Computed values

* orthorhombic Sc2ZrAs2Se2 [Pmmm], P substituting for Se (next to 2 Sc and 2 Zr), 1 in every 8 substituted: LDA cell parameter a 5.299 Å, b-axis lattice constant 5.281 Å, unit cell dimension c 5.321 Å, avg. dopant–NN distance (4 neighbors) 2.587 Å, ΔV/V (per-atom volumes) -0.383 %
* Ge2Sb2Se5, neutral Se vacancy (next to 3 Ge and 3 Sb) in a sheet, 36-atom cell: r2SCAN calculated HOMO-LUMO energy gap ΔEHL 0.000 eV
* hexagonal TiSi2C3 [P63mc], N substituting for C (next to 4 Si), with 5.56% nitrogen: r2SCAN (remark: doubtful: the moment doesn't fit the electron count, so bands are partly filled on this k-mesh) total magnetic moment per cell 0.840 μ_B, maximum atom-resolved spin moment 0.151 μ_B
* Zn2SSe [R3m], In substituting for Zn (next to 3 S and 1 Se), 1 in 14: PBEsol (remark: doubtful) total magnetic moment per cell 0.924 μ_B
* Ag2CuAl [P3m1], (11-20) surface, 5.7 Å film: PBE (remark: doubtful: it includes the strain energy of another functional's geometry) surface energy per unit area 1.0 J/m^2
* w-BN [P63mc], (11-20) surface, 7.6 Å thick: r2SCAN (remark: doubtful: it includes the strain energy of another functional's geometry) surface energy per unit area 2.4 J/m^2
* rhombohedral BiSbI6 [R3], two-dimensional structure, 3-layer: HSE06@PBE calculated smallest valence-to-conduction band gap at the same k-point 2.786 eV
* SiP, As substituting for P (site 3 of 3) in a sheet, 1 in every 18 substituted: SCAN (remark: doubtful) EA 3.9 eV
* Li4NF [I41/a], (001) surface, 4.9 Å film: PBE (remark: doubtful: it includes the strain energy of another functional's geometry) surface energy per unit area 0.7 J/m^2
* ZnSnSb2 [I-42d], (110) surface, 4.4 Å film: optB88-vdW (remark: doubtful: it includes the strain energy of another functional's geometry) surface energy per unit area 0.5 J/m^2
* tetragonal YNbPd [I4mm]: PET-OMat-S (machine-learned potential) lowest optical phonon frequency at Γ (imaginary shown as negative) 110.4 cm⁻¹
* InGaAlPAs2 [Pm]: rSCAN (remark: doubtful: it includes the strain energy of another functional's geometry) formation energy per atom -0.5 eV/atom
* 2H-CuInO2 [P63/mmc], (11-20) surface, 8.3 Å thick: LDA VBM depth below vacuum 4.9 eV
* hexagonal InGaO3, (10-10) surface, 5.8 Å thick: PBEsol surface energy per unit area 0.9 J/m^2
* vacancy-ordered double perovskite Rb2SnCl6 [Fm-3m]: rSCAN (remark: doubtful: it includes the strain energy of another functional's geometry) formation energy per atom -1.7 eV/atom; vs observed: formation enthalpy = -1529 kJ/mol (single crystal, 298 K)
* cubic Mg2AgZn [Fm-3m], Cd substituting for Ag, 1 in every 8 substituted: r2SCAN (remark: doubtful) ΔE_sub 0.3 eV